First-principles data

HSE06 gives As on Si's site next to interstitial C in 4H-SiC (P63mc) (4H polytype, charge 0, spin 1/2, on the hexagonal site of Si, about Cs symmetry, nucleus: C with 3 Si at 1.87 to 1.90 Å and 1 As at 1.90 Å, 3.0 Å from the atom with the most spin, mean of 2 alike) an isotropic ¹³C hyperfine coupling constant of 25.2 MHz, a dipolar part of the ¹³C hyperfine interaction, (A∥ − A_iso)/2 of 2.94 MHz, an atomic spin population (Voronoi partitioning) of 0.028 electrons, a s-orbital spin population in the atom's PAW sphere of 0.004 electrons and a Np↑ − Np↓ in the atom's PAW sphere of 0.014 electrons.